compound & space group & system & method & result \\
\hline
Ca$_2$NBr & R$\bar{3}$m, rhombohedral & (11$\bar{2}$0) surface, slab thickness = 7.3 Å & HSE06@PBE & electron affinity 1.6 eV \\
Sb$_2$Se$_3$ & Pnma, orthorhombic & two-dimensional crystal, 1-layer-thick film & PBE+D3(BJ) & cleavage energy 0.6 J/m² \\